Calculated properties

tetragonal CuLuAs2 (space group #129), (100) surface plane, 9.5 Å film
functional: DFT (r2SCAN)
mean distance to the nearest neighbour: 2.583 Å
distance between the film's outermost nuclei: 8.060 Å
shortest distance between two atoms: 2.314 Å

cubic ZnNaK2F6 (space group #225), (110) surface plane, 11.7 Å film
functional: DFT (r2SCAN)
mean distance to the nearest neighbour: 2.124 Å
distance between the film's outermost nuclei: 11.07 Å
shortest distance between two atoms: 1.878 Å

monoclinic V2MgO2F8 (space group #12), 2D form, 2 layers
functional: r2SCAN+D3(BJ)
mean distance to the nearest neighbour: 1.753 Å
height between the outermost atoms: 12.76 Å
mean spacing of the layers: 6.711 Å

Zr2YCa3N6, (010)-oriented film, about 10 Å thick ({11-20} on the underlying hexagonal axes), with Mg for the outermost Ca
functional: DFT-PBEsol
mean distance to the nearest neighbour: 2.169 Å
height between the outermost atoms: 8.245 Å
distance from a replaced site to the nearest atom of the rest of the film: 2.178 Å

monoclinic InSbTe3 (space group #10), 2D form, 2 layers
functional: r2SCAN+D3(BJ)
mean distance to the nearest neighbour: 2.963 Å
height between the outermost atoms: 17.50 Å
mean spacing of the layers: 10.25 Å

trigonal TiSiC2 (space group #156), (11-20) surface plane, 4.9 Å film
functional: DFT (r2SCAN)
mean distance to the nearest neighbour: 1.865 Å
distance between the film's outermost nuclei: 3.447 Å
shortest distance between two atoms: 1.786 Å

orthorhombic MgCa2AsSb (space group #36), (100) surface plane, 4.4 Å film
functional: hybrid DFT (HSE06)
mean distance to the nearest neighbour: 2.756 Å
distance between the film's outermost nuclei: 2.557 Å
shortest distance between two atoms: 2.624 Å

tetragonal Cu2Y2Mg (space group #127), (100) surface plane, 7.6 Å film
functional: DFT (r2SCAN)
mean distance to the nearest neighbour: 2.701 Å
distance between the film's outermost nuclei: 6.190 Å
shortest distance between two atoms: 2.556 Å

monoclinic Sn4Au3 (space group #12), (100) surface plane, 11.3 Å film
functional: DFT-PBEsol
mean distance to the nearest neighbour: 2.767 Å
distance between the film's outermost nuclei: 10.51 Å
shortest distance between two atoms: 2.674 Å

RhNiP (space group P-62m), (10-10) surface, 15.3 Å film
functional: DFT (r2SCAN)
mean distance to the nearest neighbour: 2.255 Å
distance between the film's outermost nuclei: 13.92 Å
shortest distance between two atoms: 2.190 Å

monoclinic In3Au6Sb2 (space group #14), (001) surface plane, 9.8 Å film
functional: DFT-PBEsol
mean distance to the nearest neighbour: 2.754 Å
distance between the film's outermost nuclei: 8.688 Å
shortest distance between two atoms: 2.704 Å

AgAu8, (110)-oriented film, about 12 Å thick ({100} on the underlying cubic axes), with Cu for the outermost Au
functional: DFT-PBEsol
mean distance to the nearest neighbour: 2.682 Å
height between the outermost atoms: 9.392 Å
distance from a replaced site to the nearest atom of the rest of the film: 2.575 Å

monoclinic AgBaI3 (space group #12), (001) surface plane, 20.3 Å film
functional: hybrid DFT (HSE06)
mean distance to the nearest neighbour: 2.970 Å
distance between the film's outermost nuclei: 18.41 Å
shortest distance between two atoms: 2.799 Å

tetragonal CuNiYSi2 (space group #119), (100) surface plane, 9.8 Å film
functional: DFT (r2SCAN)
mean distance to the nearest neighbour: 2.421 Å
distance between the film's outermost nuclei: 8.257 Å
shortest distance between two atoms: 2.229 Å

HfZrCN (space group I-4m2), (100) surface, 9.2 Å film
functional: DFT (r2SCAN)
mean distance to the nearest neighbour: 2.213 Å
distance between the film's outermost nuclei: 7.053 Å
shortest distance between two atoms: 2.114 Å

Fe7Co (space group I4/mmm), (100) surface, 4.0 Å film
functional: DFT (r2SCAN)
mean distance to the nearest neighbour: 2.393 Å
distance between the film's outermost nuclei: 2.280 Å
shortest distance between two atoms: 2.322 Å

Ta5Sn (space group Cmmm), (010) surface, 6.8 Å film
functional: DFT (r2SCAN)
mean distance to the nearest neighbour: 2.846 Å
distance between the film's outermost nuclei: 4.619 Å
shortest distance between two atoms: 2.798 Å

orthorhombic ordered In0.5Ga0.5Se (space group #25), 2D form, 2 layers
functional: HSE06+D3
mean distance to the nearest neighbour: 2.512 Å
height between the outermost atoms: 13.69 Å
mean spacing of the layers: 8.445 Å

monoclinic HfTlS2Cl (space group #11), (100) surface plane, 16.0 Å film
functional: hybrid DFT (HSE06)
mean distance to the nearest neighbour: 2.614 Å
distance between the film's outermost nuclei: 14.17 Å
shortest distance between two atoms: 2.429 Å

tetragonal SnMgNa2Se4 (space group #82), (100) surface plane, 10.3 Å film
functional: DFT-PBEsol
mean distance to the nearest neighbour: 2.628 Å
distance between the film's outermost nuclei: 9.971 Å
shortest distance between two atoms: 2.468 Å

TaZrSi, (001)-oriented film, about 7 Å thick (on the ordered crystal's own axes), with Hf for the outermost Zr
functional: DFT-PBEsol
mean distance to the nearest neighbour: 2.713 Å
height between the outermost atoms: 4.679 Å
distance from a replaced site to the nearest atom of the rest of the film: 2.721 Å

tetragonal Al2PtSrSi (space group #107), (100) surface plane, 10.5 Å film
functional: DFT (r2SCAN)
mean distance to the nearest neighbour: 2.643 Å
distance between the film's outermost nuclei: 8.630 Å
shortest distance between two atoms: 2.472 Å

monoclinic Ag2Mn2AsS6 (space group #12), (110) surface plane, 10.1 Å film
functional: DFT-PBEsol
remark: not the ground state
mean distance to the nearest neighbour: 2.286 Å
distance between the film's outermost nuclei: 8.410 Å
shortest distance between two atoms: 2.223 Å

tetragonal Sn3GaSc2 (space group #141), (101) surface plane, 8.2 Å film
functional: DFT (r2SCAN)
mean distance to the nearest neighbour: 2.896 Å
distance between the film's outermost nuclei: 6.984 Å
shortest distance between two atoms: 2.782 Å

trigonal Sn2PdPt3La2 (space group #156), (11-20) surface plane, 9.2 Å film
functional: DFT (r2SCAN)
mean distance to the nearest neighbour: 2.775 Å
distance between the film's outermost nuclei: 7.013 Å
shortest distance between two atoms: 2.649 Å

cubic Cu2P (space group #225), (111) surface plane, 15.6 Å film
functional: DFT (r2SCAN)
mean distance to the nearest neighbour: 2.322 Å
distance between the film's outermost nuclei: 13.41 Å
shortest distance between two atoms: 2.242 Å

tetragonal RhLaNP (space group #129), (100) surface plane, 3.9 Å film
functional: DFT (r2SCAN)
mean distance to the nearest neighbour: 2.017 Å
distance between the film's outermost nuclei: 2.076 Å
shortest distance between two atoms: 1.734 Å

hexagonal Al2AuAgO4 (space group #187), (11-20) surface plane, 5.8 Å film
functional: DFT (r2SCAN)
mean distance to the nearest neighbour: 1.865 Å
distance between the film's outermost nuclei: 4.610 Å
shortest distance between two atoms: 1.759 Å

rhombohedral ordered Cd0.8Hg0.2S0.6Se0.4 (space group #160), (010) surface plane, 4.2 Å film
functional: DFT (r2SCAN)
mean distance to the nearest neighbour: 2.502 Å
distance between the film's outermost nuclei: 2.736 Å
shortest distance between two atoms: 2.456 Å

monoclinic BaTeSe2 (space group #15), (001) surface plane, 14.4 Å film
functional: DFT-PBEsol
mean distance to the nearest neighbour: 2.740 Å
distance between the film's outermost nuclei: 13.77 Å
shortest distance between two atoms: 2.539 Å

CsZnAs (space group C2/m), (010) surface, 10.4 Å film
functional: hybrid DFT (HSE06)
mean distance to the nearest neighbour: 2.732 Å
distance between the film's outermost nuclei: 8.596 Å
shortest distance between two atoms: 2.279 Å

monoclinic GaZnAgS3 (space group #8), (010) surface plane, 7.6 Å film
functional: hybrid DFT (HSE06)
mean distance to the nearest neighbour: 2.293 Å
distance between the film's outermost nuclei: 6.438 Å
shortest distance between two atoms: 2.191 Å